DFT results

According to NEVPT2, Ca2Al2O5 (Ima2) has an E(⁴T_2) of Cr³⁺ of 2.21 eV and an energy of the ⁴T1(F) ligand-field band of trivalent chromium of 3.34 eV. At the HSE06 level, Sb3O4Cl (No. 13) shows a calculated E_gap of 3.92 eV.